Calculated properties

DFT (r2SCAN) run on MgCo6As2P2 in Amm2, orthorhombic finished: average net Bader charge per Mg atom = 1.67 e, average net Bader charge per Co atom = 0.10 e, average net Bader charge per As atom = -0.48 e, average net Bader charge per P atom = -0.66 e
DFT (r2SCAN) run on BaAgZnF6 in C2, monoclinic finished: average net Bader charge per Ag atom = 1.25 e, average net Bader charge per Ba atom = 1.76 e, average net Bader charge per Zn atom = 1.51 e, average net Bader charge per F atom = -0.76 e
DFT (r2SCAN) run on VMnAl in P4/nmm finished: average net Bader charge per V atom = 0.42 e, average net Bader charge per Mn atom = -0.71 e, average net Bader charge per Al atom = 0.28 e
r2SCAN+rVV10 run on C7H6ClFO3S in P21/c finished: average net Bader charge per C atom = 0.14 e, average net Bader charge per H atom = 0.12 e, average net Bader charge per O atom = -1.33 e, average net Bader charge per S atom = 3.20 e, average net Bader charge per Cl atom = -0.20 e, average net Bader charge per F atom = -0.69 e
DFT (r2SCAN) run on Mn2Pt3Ga in C2/m, monoclinic finished: average net Bader charge per Mn atom = 0.97 e, average net Bader charge per Pt atom = -0.89 e, average net Bader charge per Ga atom = 0.74 e
DFT (r2SCAN) run on Li2ZrTeO6 in R3, rhombohedral finished: average net Bader charge per Li atom = 0.90 e, average net Bader charge per Zr atom = 2.72 e, average net Bader charge per Te atom = 3.51 e, average net Bader charge per O atom = -1.34 e
DFT (r2SCAN) run on Zr2RhAl in Amm2, orthorhombic finished: average net Bader charge per Zr atom = 1.32 e, average net Bader charge per Rh atom = -2.15 e, average net Bader charge per Al atom = -0.50 e
DFT (r2SCAN) run on Ag9ZnAl2 in P4/mmm, tetragonal finished: average net Bader charge per Ag atom = -0.26 e, average net Bader charge per Zn atom = 0.32 e, average net Bader charge per Al atom = 1.01 e
DFT (r2SCAN) run on ordered BaMg0.5Zn1.5In2 in P-4m2, tetragonal finished: average net Bader charge per Ba atom = 1.22 e, average net Bader charge per Mg atom = 1.35 e, average net Bader charge per Zn atom = -0.38 e, average net Bader charge per In atom = -0.66 e
r2SCAN+rVV10 run on Eu11Zn6Sb12 in C2/m, monoclinic finished: average net Bader charge per Eu atom = 1.30 e, average net Bader charge per Zn atom = 0.14 e, average net Bader charge per Sb atom = -1.26 e
DFT (r2SCAN) run on NaYPd6O8 in Pm-3 finished: average net Bader charge per Na atom = 0.89 e, average net Bader charge per Y atom = 2.22 e, average net Bader charge per Pd atom = 0.84 e, average net Bader charge per O atom = -1.02 e
DFT (r2SCAN) run on Sc4AsSe3 in Cmmm, orthorhombic finished: average net Bader charge per Sc atom = 1.61 e, average net Bader charge per As atom = -1.92 e, average net Bader charge per Se atom = -1.51 e